[r²SCAN] AgGaY (C2/m): shear modulus = 43 GPa, Young's modulus = 111 GPa
[r2SCAN+rVV10] CoP₃Si₃ (P2₁): shear modulus = 104 GPa, Young's modulus = 246 GPa
[r²SCAN] CdS₄Sc₂ thiospinel: shear modulus = 27 GPa, Young's modulus = 72 GPa
[GGA-PBEsol] SeTe₂Y₃ (C2/m): shear modulus = 30 GPa, Young's modulus = 79 GPa